DFT results

According to r²SCAN, Y3CuAg (Cmcm) has an electrons outside the atoms per formula unit of 0.20.

At the HSE06+SOC level, p-type transport in Sr2AuP (P2_1/m) shows a highest power factor over relaxation time (300 K) of 15 ×10¹⁰ W/(m K² s), a highest power factor over relaxation time (600 K) of 41 ×10¹⁰ W/(m K² s) and a highest power factor over relaxation time (900 K) of 59 ×10¹⁰ W/(m K² s).

At the r2SCAN shifted to the HSE06 gap level, Sr2MgZn2Sn2(PO4)4 (P1) shows a Abbe number of 4.6.

According to r2SCAN with HSE06 band edges, N vacancy in cubic Hf3N4 (I-43d) (in equilibrium with the phases into which the crystal would decompose) (remark: further charges may be stable) has a formation energy with Fermi level at valence band top (charge +3) of 0.00 eV.